First-principles data

Q: What does r2SCAN meta-GGA give for Fe3Co3Ni4 in P3m1?
A: The formation energy is 0.0 eV per atom.

Task: estimate the GGA-PBEsol result for Na3Sr2CaSb2Bi in Amm2.
Answer: calculated smallest direct gap 0.670 eV